Calculated properties

compound & system & method & remark & surface stress along the 5.01 Å cell edge (tensile positive) [N/m] & surface stress ⊥ 5.01 Å cell edge (+ tensile, − compressive) [N/m] & surface shear stress magnitude along the 5.01 Å cell vector [N/m] \\
\hline
unsupported 4-cation-layer (001) slab cleaved from ferroelectric o-HfO2 (Pca21) & P_s along c, 1×2 surface mesh, O²⁻ added to and removed from the positive and negative faces respectively, 1 each per 52 Å² cell & r2SCAN+rVV10 & not checked against measurements; it may have no barrier to the lower form; only metastable & 0.39 & -0.74 & 0.26 \\